Calculated properties

- Mo³⁺-doped Cs2KInCl6 at 3 GPa: VASP and PySCF (embedded CASSCF) ²E energy above the ground state 1.725 eV, ⁴T_2g ← ⁴A_2g absorption maximum 2.748 eV, Stokes shift of the ⁴T_2 emission 0.483 eV, optical emission energy 1.725 eV
- Cr3+-activated Cs2NaInF6: embedded-cluster CASCI(3,5) on r2SCAN orbitals ²E energy above the ground state 1.960 eV, Stokes shift of the ⁴T_2 emission 0.374 eV, optical emission energy 1.319 eV
- Rb2NaAlF6:Cr³⁺: our DFT code and PySCF (cRPA) ²E energy above the ground state 1.546 eV, Stokes shift of the ⁴T_2 emission 0.263 eV, optical emission energy 1.546 eV
- Cr3+-activated Rb2NaGaF6: embedded-cluster CASCI(3,5) on r2SCAN orbitals ²E energy above the ground state 1.969 eV, Stokes shift of the ⁴T_2 emission 0.345 eV, optical emission energy 1.377 eV